DFT results

Compound & Space group & System & Functional & Formation energy E$_f$ [eV] \\
\hline
rhombohedral NdAlO$_3$ & - & neutral Al vacancy (VAl), Al-rich chemical potentials & r²SCAN & 13.3 \\
Al2 Si1 Te1 & No. 12 & neutral Te vacancy (VTe), Te-rich chemical potentials & r²SCAN & 3.3 \\
Cs1 Cu1 S4 Y2 & No. 63 & neutral Y vacancy (VY), Y-rich chemical potentials & r²SCAN & 7.3 \\
Al2Ti5N3 & R-3m & neutral N vacancy, N-rich & r²SCAN & 3.8 \\
Mg1 O3 Zr1 & No. 161 & neutral Zr vacancy (VZr), Zr-rich chemical potentials & r²SCAN & 15.9 \\
Ba1 Gd2 O10 Si3 & No. 11 & neutral Si vacancy (VSi), Si-rich chemical potentials & r²SCAN & 12.3 \\
Ag3BiTe4 & C2/m & neutral Bi vacancy, Bi-rich & r2SCAN+rVV10 & 1.6 \\
Sc2In4O9 & P-3c1 & neutral O vacancy, O-rich & r2SCAN+rVV10 & 4.6 \\
Ge1 In1 Se1 & No. 166 & neutral Se vacancy (VSe), Se-rich chemical potentials & r²SCAN & 2.6 \\
Al2 Ga1 N3 & No. 8 & neutral Al vacancy (VAl), Al-rich chemical potentials & r²SCAN & 9.5 \\
Ba1 F4 Fe1 & No. 36 & neutral Fe vacancy (VFe), Fe-rich chemical potentials & r²SCAN & -0.6 \\
Ti2NbO6 & P-31m & neutral O vacancy, O-rich & r²SCAN & 5.6 \\
tetragonal spinel Cu$_2$GeO$_4$ & - & neutral O vacancy (VO), O-rich chemical potentials & r²SCAN & 3.5 \\
Cu2 In2 S5 Zn1 & No. 122 & neutral Cu vacancy (VCu), Cu-rich chemical potentials & r2SCAN+rVV10 & 0.8 \\
HoCuW2O8 & P2/c & neutral O vacancy, O-rich & r²SCAN & 4.8 \\
O3-NaCrO$_2$ & No. 166 & neutral Cr vacancy (VCr), Cr-rich chemical potentials & r2SCAN+U & 6.5 \\